DFT results

* GaBP2 in R3m: DFT-PBEsol C13 50.01 GPa, C33 281.4 GPa, C44 73.85 GPa, Poisson's ratio (Voigt–Reuss–Hill average) 0.208, empirical-model Hv 12.23 GPa, longitudinal sound speed in the polycrystalline material 7.616 km s⁻¹
* TaNbN$_{2}$ in No. 187: DFT-PBEsol C13 189.3 GPa, C33 676.3 GPa, C44 221.5 GPa
* InGaSe$_{2}$ in No. 160: PBE+D3(BJ) C13 12.71 GPa, C33 35.70 GPa, C44 10.49 GPa
* ScZnInO4 in R3m: DFT-PBE C13 84.46 GPa, C33 211.2 GPa, C44 50.73 GPa, Poisson's ratio (Voigt–Reuss–Hill average) 0.337, longitudinal sound speed in the polycrystalline material 6.345 km s⁻¹, transverse sound velocity v$_{t}$ of the polycrystalline aggregate 3.145 km s⁻¹
* Ru$_{2}$ZnSi in No. 123: DFT-PBEsol C13 170.0 GPa, C33 309.6 GPa, C44 132.6 GPa, Poisson's ratio (Voigt–Reuss–Hill average) 0.295, longitudinal sound speed in the polycrystalline material 6.281 km s⁻¹, transverse sound velocity v$_{t}$ of the polycrystalline aggregate 3.386 km s⁻¹
* Ge$_{5}$Si$_{7}$ in No. 146: DFT-PBEsol C13 32.52 GPa, C33 192.2 GPa, C44 43.91 GPa
* ZnSiN2 in P3m1: DFT-PBE C13 78.98 GPa, C33 369.4 GPa, C44 72.36 GPa
* MgCdZn$_{2}$S$_{4}$ in No. 156: DFT-PBEsol C13 46.54 GPa, C33 123.3 GPa, C44 17.93 GPa, Poisson's ratio (Voigt–Reuss–Hill average) 0.349, longitudinal sound speed in the polycrystalline material 5.039 km s⁻¹, transverse sound velocity v$_{t}$ of the polycrystalline aggregate 2.428 km s⁻¹
* MgZn5O6 in P-3m1: DFT-PBE C13 102.0 GPa, C33 279.6 GPa, C44 55.81 GPa, Poisson's ratio (Voigt–Reuss–Hill average) 0.321
* Ge$_{5}$SiN$_{8}$ in No. 82: DFT (LDA) C13 175.7 GPa, C33 304.9 GPa, C44 165.4 GPa, Poisson's ratio (Voigt–Reuss–Hill average) 0.281, empirical-model Hv 16.76 GPa
* CoCuSn$_{2}$ in No. 164: DFT-PBEsol C13 81.44 GPa, C33 192.3 GPa, C44 69.97 GPa, Poisson's ratio (Voigt–Reuss–Hill average) 0.318, longitudinal sound speed in the polycrystalline material 4.543 km s⁻¹, transverse sound velocity v$_{t}$ of the polycrystalline aggregate 2.349 km s⁻¹
* ScBi$_{2}$AlO$_{6}$ in No. 146: DFT-r2SCAN C13 37.39 GPa, C33 167.8 GPa, C44 43.98 GPa
* TiTaC in No. 160: DFT-PBEsol C13 120.5 GPa, C33 312.8 GPa, C44 16.04 GPa, Poisson's ratio (Voigt–Reuss–Hill average) 0.393
* MoSeTe in P63mc: rev-vdW-DF2 C13 12.94 GPa, C33 52.19 GPa, C44 19.21 GPa, Poisson's ratio (Voigt–Reuss–Hill average) 0.205
* WSiC$_{2}$ in No. 160: DFT-PBEsol C13 125.7 GPa, C33 462.0 GPa, C44 80.24 GPa, Poisson's ratio (Voigt–Reuss–Hill average) 0.289, longitudinal sound speed in the polycrystalline material 6.742 km s⁻¹, transverse sound velocity v$_{t}$ of the polycrystalline aggregate 3.673 km s⁻¹
* InGaAlN3 in P3m1: DFT-PBEsol C13 96.31 GPa, C33 344.3 GPa, C44 68.35 GPa, Poisson's ratio (Voigt–Reuss–Hill average) 0.288, empirical-model Hv 12.58 GPa
* Ga$_{5}$P$_{2}$As$_{2}$Sb in No. 119: DFT-PBEsol C13 50.54 GPa, C33 110.4 GPa, C44 53.18 GPa, Poisson's ratio (Voigt–Reuss–Hill average) 0.247, empirical-model Hv 6.507 GPa, longitudinal sound speed in the polycrystalline material 5.066 km s⁻¹
* HfCo$_{2}$Si in No. 123: DFT-PBEsol C13 149.8 GPa, C33 331.0 GPa, C44 96.25 GPa, Poisson's ratio (Voigt–Reuss–Hill average) 0.322, longitudinal sound speed in the polycrystalline material 5.340 km s⁻¹, transverse sound velocity v$_{t}$ of the polycrystalline aggregate 2.734 km s⁻¹
* Li$_{2}$BaSrF$_{6}$ in No. 123: DFT-PBEsol C13 46.20 GPa, C33 147.9 GPa, C44 48.00 GPa
* HfWCN in No. 156: DFT-PBEsol C13 123.7 GPa, C33 800.7 GPa, C44 167.1 GPa, Poisson's ratio (Voigt–Reuss–Hill average) 0.240, longitudinal sound speed in the polycrystalline material 6.286 km s⁻¹, transverse sound velocity v$_{t}$ of the polycrystalline aggregate 3.678 km s⁻¹
* Al$_{3}$PAs$_{2}$ in No. 119: DFT-PBEsol C13 58.30 GPa, C33 113.7 GPa, C44 53.35 GPa, Poisson's ratio (Voigt–Reuss–Hill average) 0.273, empirical-model Hv 6.228 GPa, longitudinal sound speed in the polycrystalline material 6.348 km s⁻¹
* MgTiCu$_{2}$ in No. 123: DFT-PBE C13 73.75 GPa, C33 129.3 GPa, C44 56.62 GPa, highest spin moment of any atom 0.340 Bohr magnetons
* HgTeWO6 in P-421m: DFT-PBE C13 19.22 GPa, C33 39.80 GPa, C44 12.17 GPa
* Li$_{2}$TaNbO$_{6}$ in No. 148: DFT-PBEsol C13 104.8 GPa, C33 285.3 GPa, C44 111.3 GPa, Poisson's ratio (Voigt–Reuss–Hill average) 0.227, longitudinal sound speed in the polycrystalline material 6.833 km s⁻¹, transverse sound velocity v$_{t}$ of the polycrystalline aggregate 4.062 km s⁻¹
* Sn2ZrTiO6 in R3m: DFT-PBEsol C13 69.99 GPa, C33 159.0 GPa, C44 29.89 GPa, Poisson's ratio (Voigt–Reuss–Hill average) 0.344, longitudinal sound speed in the polycrystalline material 5.514 km s⁻¹, transverse sound velocity v$_{t}$ of the polycrystalline aggregate 2.687 km s⁻¹